{"compound": "Sr7Zr(BO3)6", "space_group": "R-3, #148", "method": "r²SCAN", "electronic permittivity": 3.00, "ionic permittivity": 7.83, "refractive index": 1.73, "birefringence": 0.026, "reflectance below the gap": 0.072, "electronic polarisability [Å³ per formula unit]": 40.7}
{"compound": "Bi(AsF6)F2", "space_group": "P2_1/m, #11", "method": "HSE06", "electronic permittivity": 2.38, "refractive index": 1.54, "birefringence": 0.068, "reflectance below the gap": 0.046, "electronic polarisability [Å³ per formula unit]": 10.2}
{"compound": "SrScSi4N7", "space_group": "P6_3mc, #186", "method": "r²SCAN", "electronic permittivity": 4.91, "ionic permittivity": 9.25, "refractive index": 2.22, "birefringence": 0.003, "reflectance below the gap": 0.143, "electronic polarisability [Å³ per formula unit]": 19.5}
{"compound": "Mg2GeSiN4", "space_group": "Pmn2_1, #31", "method": "HSE06", "electronic permittivity": 4.27, "refractive index": 2.07, "birefringence": 0.092, "reflectance below the gap": 0.121, "electronic polarisability [Å³ per formula unit]": 11.1}
{"compound": "BaSr2(AsO4)2", "space_group": "R-3m", "method": "r²SCAN", "remark": "has imaginary modes", "electronic permittivity": 3.21, "refractive index": 1.79, "birefringence": 0.011, "reflectance below the gap": 0.081, "electronic polarisability [Å³ per formula unit]": 19.0, "highest polar longitudinal frequency [cm-1]": 886}
{"compound": "NaAgO", "space_group": "I4/mmm, #139", "method": "r²SCAN", "electronic permittivity": 4.29, "ionic permittivity": 1.88, "refractive index": 2.07, "birefringence": 0.227, "reflectance below the gap": 0.122, "electronic polarisability [Å³ per formula unit]": 6.38}
{"compound": "Sr4CoMn2O9", "space_group": "P1, #1", "method": "r²SCAN+U and HSE06", "electronic permittivity": 4.23, "ionic permittivity": 13.4, "refractive index": 2.06, "birefringence": 0.209, "reflectance below the gap": 0.119, "electronic polarisability [Å³ per formula unit]": 25.6}
{"compound": "ScInO3", "space_group": "Pnma", "method": "r²SCAN", "remark": "has imaginary modes", "electronic permittivity": 4.48, "refractive index": 2.12, "birefringence": 0.054, "reflectance below the gap": 0.128, "electronic polarisability [Å³ per formula unit]": 7.66, "highest polar longitudinal frequency [cm-1]": 728}
{"compound": "Ge(SeO3)2", "space_group": "P2_1/c, #14", "method": "HSE06", "electronic permittivity": 3.20, "refractive index": 1.79, "birefringence": 0.116, "reflectance below the gap": 0.080, "electronic polarisability [Å³ per formula unit]": 12.9}
{"compound": "palmierite-type Ba3Nb2O8", "space_group": "R-3m", "method": "r²SCAN", "remark": "has imaginary modes", "electronic permittivity": 3.56, "refractive index": 1.89, "birefringence": 0.030, "reflectance below the gap": 0.094, "electronic polarisability [Å³ per formula unit]": 24.9, "highest polar longitudinal frequency [cm-1]": 873}
{"compound": "NH4MnPO4·H2O", "space_group": "Pmn21", "method": "r²SCAN+U+rVV10 and HSE06", "remark": "has imaginary modes", "electronic permittivity": 2.56, "refractive index": 1.60, "birefringence": 0.041, "reflectance below the gap": 0.053, "electronic polarisability [Å³ per formula unit]": 9.91, "highest polar longitudinal frequency [cm-1]": 3588}
{"compound": "ZnCo2Se4", "space_group": "Fd-3m, #227", "method": "r²SCAN", "electronic permittivity": 14.7, "ionic permittivity": 0.77, "refractive index": 3.84, "birefringence": 0.000, "reflectance below the gap": 0.344, "electronic polarisability [Å³ per formula unit]": 25.4}
{"compound": "HfFeIrGa", "space_group": "F-43m", "method": "HSE06", "electronic permittivity": 25.9, "refractive index": 5.09, "birefringence": 0.000, "reflectance below the gap": 0.451, "electronic polarisability [Å³ per formula unit]": 12.5}
{"compound": "pyrochlore yttrium hafnate", "method": "r²SCAN", "electronic permittivity": 4.20, "ionic permittivity": 31.7, "refractive index": 2.05, "birefringence": 0.000, "reflectance below the gap": 0.118, "electronic polarisability [Å³ per formula unit]": 17.6}
{"compound": "Eu3(BO3)2", "space_group": "C2/c", "method": "r²SCAN and HSE06", "electronic permittivity": 3.43, "ionic permittivity": 5.88, "refractive index": 1.85, "birefringence": 0.122, "reflectance below the gap": 0.089, "electronic polarisability [Å³ per formula unit]": 15.8}
{"compound": "BaDyFe2O5", "space_group": "Pmma", "method": "r²SCAN+U and HSE06", "electronic permittivity": 4.76, "ionic permittivity": 21.2, "refractive index": 2.18, "birefringence": 0.108, "reflectance below the gap": 0.138, "electronic polarisability [Å³ per formula unit]": 15.5}